As4S3Se3 in Cm, No. 8, ε_biax = -0.75% in the (100) plane by DFT (LDA) -> calculated E_g (direct) 0.759 eV